Calculated properties

SiO₂ (amorphous, F coverage 4.1 nm⁻²), etch step (*O)3SiF + HF(g) → (*O)2SiF2 + *OH (HF breaking the Si-O back bond), at the Si that starts bonded to F at 1.56, O at 1.61, O at 1.62 and O at 1.64 Å, whose 1.64 Å bond breaks, 1.45 nm² cell by transition-state theory on HSE06-D3(BJ)//r2SCAN+rVV10 with a CCSD(T) cluster correction (remark: r2SCAN+rVV10 missed its lab check on barriers; one patch of a glass that a learned potential made; one site of one small amorphous model; the surface is metastable, as it has a lower form) → log₁₀[r(1 Torr, 25 °C)/s⁻¹] for reaction from the gas phase (r per free site) -16.9, log₁₀[r(1 Torr, 250 °C)/s⁻¹] for reaction from the gas phase (r per free site) -8.6, log₁₀[r(1 Torr, 600 °C)/s⁻¹] for reaction from the gas phase (r per free site) -4.1, log10 of the rate constant in s⁻¹ for reaction from the adsorbed state at 25 °C -10.8, log10 of the rate constant in s⁻¹ for reaction from the adsorbed state at 250 °C -1.2